Crystal; Symmetry; Functional; Result
CaCu; Pnma; r2SCAN; "interband ε2 (0.5 eV) 62; interband ε2 (0.75 eV) 56; interband ε2 (1 eV) 29; interband ε2 (1.25 eV) 19; interband ε2 (1.5 eV) 16; interband ε2 (2 eV) 9.8"
rhombohedral Sn2Au2Pd3; R-3m, no. 166; r2SCAN; "interband ε2 (3 eV) 8.3; interband ε2 (5 eV) 8.0"
monoclinic Al3Ag2La2; C2/m, no. 12; r2SCAN; "interband ε2 (3 eV) 10; interband ε2 (5 eV) 6.9"
Sc3MgIr2; P4/mmm; r2SCAN; "interband ε2 (3 eV) 11; interband ε2 (5 eV) 14"
orthorhombic BiRh; Pnma, no. 62; r2SCAN; "interband ε2 (0.5 eV) 44; interband ε2 (0.75 eV) 42; interband ε2 (1 eV) 31; interband ε2 (1.25 eV) 29; interband ε2 (1.5 eV) 31; interband ε2 (2 eV) 19"
Ca2Pd7Al12; P-6; r2SCAN; "interband ε2 (0.5 eV) 80; interband ε2 (0.75 eV) 42; interband ε2 (1 eV) 34; interband ε2 (1.25 eV) 30; interband ε2 (1.5 eV) 25; interband ε2 (2 eV) 18"
tetragonal In2Mg2Ac; I4/mmm, no. 139; r2SCAN; "interband ε2 (0.5 eV) 36; interband ε2 (0.75 eV) 43; interband ε2 (1 eV) 34; interband ε2 (1.25 eV) 34; interband ε2 (1.5 eV) 24; interband ε2 (2 eV) 20"
cubic InPd2Dy; Fm-3m, no. 225; r2SCAN; "interband ε2 (3 eV) 5.7; interband ε2 (5 eV) 8.0"
WNiPt6; I4/mmm; r2SCAN; "interband ε2 (3 eV) 18; interband ε2 (5 eV) 6.2"
orthorhombic BiBa2As; Cmcm, no. 63; r2SCAN+rVV10; "interband ε2 (3 eV) 13; interband ε2 (5 eV) 6.4"
tetragonal Zn2Cu3Ta; P4/mmm, no. 123; r2SCAN; "interband ε2 (0.5 eV) 131; interband ε2 (0.75 eV) 77; interband ε2 (1 eV) 31; interband ε2 (1.25 eV) 17; interband ε2 (1.5 eV) 11; interband ε2 (2 eV) 5.6"
cubic Ca6Sb2ON; Fm-3m, no. 225; r2SCAN; "interband ε2 (0.5 eV) 10; interband ε2 (0.75 eV) 7.0; interband ε2 (1 eV) 3.5; interband ε2 (1.25 eV) 2.4; interband ε2 (1.5 eV) 2.0; interband ε2 (2 eV) 1.4"
A15 RhNb3; -; r2SCAN; "interband ε2 (0.5 eV) 109; interband ε2 (0.75 eV) 83; interband ε2 (1 eV) 62; interband ε2 (1.25 eV) 54; interband ε2 (1.5 eV) 55; interband ε2 (2 eV) 36"
tetragonal Cu8Ni4Ca; I4/mmm, no. 139; r2SCAN; "interband ε2 (3 eV) 12; interband ε2 (5 eV) 5.9"
hexagonal InAu6Li; P-6m2, no. 187; r2SCAN; "interband ε2 (3 eV) 7.5; interband ε2 (5 eV) 4.4"
trigonal InTiHfN; P-3m1, no. 164; r2SCAN; "interband ε2 (0.5 eV) 38; interband ε2 (0.75 eV) 36; interband ε2 (1 eV) 27; interband ε2 (1.25 eV) 27; interband ε2 (1.5 eV) 26; interband ε2 (2 eV) 24"
monoclinic Zn4Cu3Pd2; C2/m, no. 12; r2SCAN; "interband ε2 (0.5 eV) 46; interband ε2 (0.75 eV) 23; interband ε2 (1 eV) 23; interband ε2 (1.25 eV) 17; interband ε2 (1.5 eV) 15; interband ε2 (2 eV) 5.2"
monoclinic Ga2Ca3Si4; C2/m, no. 12; r2SCAN; "interband ε2 (3 eV) 14; interband ε2 (5 eV) 7.9"
monoclinic Y6NSe3S2; C2/m, no. 12; r2SCAN; "interband ε2 (0.5 eV) 28; interband ε2 (0.75 eV) 54; interband ε2 (1 eV) 20; interband ε2 (1.25 eV) 11; interband ε2 (1.5 eV) 12; interband ε2 (2 eV) 6.9"
tetragonal MoVTa; P4/nmm, no. 129; r2SCAN; "interband ε2 (0.5 eV) 69; interband ε2 (0.75 eV) 42; interband ε2 (1 eV) 46; interband ε2 (1.25 eV) 35; interband ε2 (1.5 eV) 28; interband ε2 (2 eV) 27"
orthorhombic Ag4Mg4Sr3; Immm, no. 71; r2SCAN; "interband ε2 (0.5 eV) 111; interband ε2 (0.75 eV) 67; interband ε2 (1 eV) 38; interband ε2 (1.25 eV) 26; interband ε2 (1.5 eV) 15; interband ε2 (2 eV) 7.6"
cubic InPd3; Pm-3m, no. 221; r2SCAN; "interband ε2 (3 eV) 10; interband ε2 (5 eV) 5.3"
Ta2Cr3Ge; R-3m; r2SCAN; "interband ε2 (3 eV) 17; interband ε2 (5 eV) 12"
tetragonal VSiAs; P4/nmm, no. 129; r2SCAN; "interband ε2 (0.5 eV) 27; interband ε2 (0.75 eV) 19; interband ε2 (1 eV) 14; interband ε2 (1.25 eV) 17; interband ε2 (1.5 eV) 17; interband ε2 (2 eV) 22"
tetragonal AuPt4La2Si3; P-4m2, no. 115; r2SCAN; "interband ε2 (0.5 eV) 64; interband ε2 (0.75 eV) 48; interband ε2 (1 eV) 34; interband ε2 (1.25 eV) 22; interband ε2 (1.5 eV) 16; interband ε2 (2 eV) 12"
Sc5HfN4; C2/m; r2SCAN; "interband ε2 (0.5 eV) 49; interband ε2 (0.75 eV) 32; interband ε2 (1 eV) 22; interband ε2 (1.25 eV) 16; interband ε2 (1.5 eV) 14; interband ε2 (2 eV) 11"
ZnPt2RhO6; Cmmm; r2SCAN; "interband ε2 (0.5 eV) 2.1; interband ε2 (0.75 eV) 1.8; interband ε2 (1 eV) 2.3; interband ε2 (1.25 eV) 2.2; interband ε2 (1.5 eV) 2.5; interband ε2 (2 eV) 5.6"
monoclinic Al4Ga5Ag2; C2/m, no. 12; r2SCAN; "interband ε2 (3 eV) 7.8; interband ε2 (5 eV) 1.9"
orthorhombic Ac3GeSe2; Immm, no. 71; r2SCAN+rVV10; "interband ε2 (3 eV) 5.5; interband ε2 (5 eV) 7.6"
hexagonal yttrium dialuminide; P6_3/mmc, no. 194; r2SCAN; "interband ε2 (0.5 eV) 75; interband ε2 (0.75 eV) 52; interband ε2 (1 eV) 33; interband ε2 (1.25 eV) 27; interband ε2 (1.5 eV) 26; interband ε2 (2 eV) 32"
orthorhombic In5AgZr2; Pbam, no. 55; r2SCAN; "interband ε2 (0.5 eV) 33; interband ε2 (0.75 eV) 24; interband ε2 (1 eV) 19; interband ε2 (1.25 eV) 18; interband ε2 (1.5 eV) 21; interband ε2 (2 eV) 29"
trigonal AlCa3Li2; P-3m1, no. 164; r2SCAN; "interband ε2 (0.5 eV) 82; interband ε2 (0.75 eV) 44; interband ε2 (1 eV) 20; interband ε2 (1.25 eV) 13; interband ε2 (1.5 eV) 9.3; interband ε2 (2 eV) 6.5"